First-principles data

As vacancy with added Cl near the interface of Al2O3 on cation-terminated In0.5Ga0.5As(001), 2.0 Å into the In0.5Ga0.5As from interface 1, the upper cation-terminated (001) face of In0.5Ga0.5As against Al2O3 / HISS (remark: one site in one model; the same calculation in HSE06 missed its lab check) / +2/0 CTL relative to the In0.5Ga0.5As VBM 0.81 eV